DFT results

crystal & symmetry & system & experiment & functional & remark & result \\
\hline
La$_{6}$BiO$_{6}$(SeO$_{3}$)$_{2}$(OH)Se$_{2}$ & #1 & - & - & DFT-r2SCAN & - & average volume per atom 17.5 Å³/atom \\
AgBiS$_{2}$ & #166 & - & - & DFT-r2SCAN & - & high-frequency dielectric constant 14.65; frequency of the lowest-lying optical mode 61 cm^-1; highest Γ-point phonon frequency including LO–TO splitting 252 cm^-1; frequency ω for in-phase motion of silver and its periodic copies 61 cm^-1 \\
K$_{4}$TiSiS$_{6}$ & #8 & gap: HSE06, wavelength: 589, thickness: 500 & - & r2SCAN with independent particles and HSE06's gap & - & ε$_{∞}$ (IPA) 3.83 \\
MgVN$_{2}$ & #166 & - & - & DFT-r2SCAN & - & bulk elastic modulus 230 GPa \\
Ta2O3Cl4 & C2/m & - & - & r2SCAN+D4 & without LO-TO splitting & highest Γ-point phonon frequency 837 cm^-1 \\
ScTe & #194 & - & - & DFT-r2SCAN & - & smallest principal plasma frequency ħω_p 1.72 eV; total solar absorptance of a smooth, flat surface 50 %; localised surface plasmon Q factor (−ε$_{1}$/ε$_{2}$) for 633 nm light 0.57; reflectivity at 633 nm 42 %; T$_{vis}$ (10 nm film) 70 % \\
Cs$_{3}$Sn$_{2}$Cl$_{7}$ & #139 & - & - & r2SCAN+rVV10 & - & average volume per atom 35.5 Å³/atom \\
CsBrF6 & R-3 & - & - & r2SCAN+rVV10 & - & volumetric mass density 3.99 g/cm3; decomposition energy (negative if stable) -76 meV/atom; cohesion energy 2.59 eV per atom \\
LaTe & #194 & - & LaTe (Fm-3m): formation enthalpy = -279.2 kJ/mol (298 K, Knudsen effusion mass spectrometry) & r2SCAN+rVV10 & - & ΔH$_{f}$ -1.76 eV per atom \\
SnS$_{2}$ & #166 & - & SnS2 (CdI2 type, P-3m1): size of the birefringence = 0.69 (single crystal, at 690 nm); SnS2 (P-3m1): refractive index = 2.16 (along c) & r2SCAN, of the electrons alone, at long wavelengths & - & birefringence 0.465; optical refractive index 2.588 \\
BaSrPt$_{2}$P$_{2}$ & #164 & - & - & r2SCAN+rVV10 & - & ΔH$_{f}$ -1.20 eV per atom \\
K2PdF4 & C2/m & temperature: 300 & - & Boltzmann equation in PET-MAD, on a structure that the potential relaxed and DFT didn't & - & coherence fraction κ$_{C}$/κ$_{L}$ at 300 K (MLIP, BTE) 12 %; 4-phonon scattering normalised by total scattering for heat-transporting modes at 300 K (phonon Boltzmann equation, MLFF) 16 %; κ-weighted median phonon MFP (MLIP, BTE, 300 K) 10.1 nm \\
La$_{3}$Ni$_{2}$Ge$_{2}$P & #166 & - & - & DFT-r2SCAN & the magnetic order is undecided & magnetic moment per atom 0.06 μB/atom \\
Th$_{3}$In & #91 & - & - & DFT-r2SCAN & - & ΔH$_{f}$ -0.13 eV per atom \\
In$_{3}$AsTe$_{2}$I$_{2}$ & #156 & - & - & r2SCAN+rVV10 & - & ΔH$_{f}$ -0.47 eV per atom \\
CaIn$_{2}$Te$_{4}$ & #66 & temperature: 300 & - & Boltzmann equation in PET-MAD, on a structure that the potential relaxed and DFT didn't & - & average κ$_{L}$ at 300 K (MLIP, BTE) 0.54 W/(m·K); lattice thermal conductivity (LTC) along the highest-LTC direction, MLFF-based BTE, 300 K 0.75 W/(m·K); lattice contribution to the thermal conductivity at 300 K, minimized over direction (Boltzmann equation, ML interatomic potential) 0.41 W/(m·K); κ$_{L}$,max/κ$_{L}$,min at 300 K (MLIP, BTE) 1.81; Tr(κ$_{L}$)/3 of the isotope-pure crystal at 300 K from the phonon Boltzmann equation with an ML interatomic potential 0.54 W/(m·K); mean relative phonon linewidth at 300 K (BTE, machine-learning potential) 5.6 % \\